First-principles data

DFT-LDA run on TeSO6 [R-3, no. 148], using the TeSeO6 cell parameters (remark: doubtful) finished: static dielectric constant ε0 = 31.5
r2SCAN meta-GGA run on Ba2SeH2 [I4/mmm, no. 139] finished: static dielectric constant ε0 = 12.9
DFT (PBEsol) run on NaAuBaSe2 [P2/c, no. 13] finished: static dielectric constant ε0 = 11.5
r2SCAN meta-GGA run on C [Fd-3m], +3% biaxial strain in the (110) plane finished: static dielectric constant ε0 = 5.9; vs measured: unstrained C (diamond, Fd-3m): static permittivity 5.7 (dc)
DFT (PBEsol) run on PbCd3TeSSe2 [Cm] finished: static dielectric constant ε0 = 14.0
r2SCAN meta-GGA run on Cs2LiInCl6 [Fm-3m, no. 225], under 1 GPa pressure finished: static dielectric constant ε0 = 9.7
DFT (PBEsol) run on BeO2 [Pa-3, no. 205], -1% (001) biaxial strain finished: static dielectric constant ε0 = 13.5
DFT (PBEsol) run on LaOH [F-43m, no. 216] finished: static dielectric constant ε0 = 17.3
r2SCAN+D4 run on Ca4N2ClI [R-3m] finished: static dielectric constant ε0 = 12.8
r2SCAN+D3(BJ)-ATM run on AgInI4 [I-4, no. 82], under 3 GPa pressure finished: static dielectric constant ε0 = 6.8
r2SCAN meta-GGA run on CaCdOSe [P6_3mc, no. 186] finished: static dielectric constant ε0 = 11.7
r2SCAN+D3(BJ) run on thortveitite-type Y2Si2O7, +1.5% (100) biaxial strain finished: static dielectric constant ε0 = 8.7